Computed values

Pt3Sc2Sn [P-3m1, no. 164]; DFT (PBEsol); density of states within about 0.4 eV of the Fermi level 0.495 states/eV per atom
2H-NbS2 [P63/mmc], Bi substituting for S, 1 in 16; r2SCAN+rVV10 (remark: doubtful: the cells may differ in a second way, such as a distortion that only some of them made, so their differences needn't come from the stated change); density of states within about 0.4 eV of the Fermi level 0.602 states/eV per atom